Simulation summary

compound	space group	theory	calculated bandgap [eV]
LuAgS2	No. 156	HSE06	3.13
Sc3Zr6Ga2Ge6Te	Pnma	r²SCAN+rVV10	0.00